Calculated properties

W(110) (clean surface), MoO2Cl2 adsorbed on a full inhibitor layer of bis(dimethylamino)dimethylsilane (bound by SiMe2(NMe2)2 → SiC4H12N* + C2H6N*; 1.3 per nm²), 1.48 nm² periodic slab model by r2SCAN+rVV10 -> closest approach of the molecule's O to any surface W atom 2.08 Å, closest approach of the molecule's Mo to any surface W atom 2.65 Å, height of the precursor's Mo relative to the undisturbed layer's topmost non-H atom -1.5 Å, net QTAIM (Bader) charge of the adsorbed species -2.35 e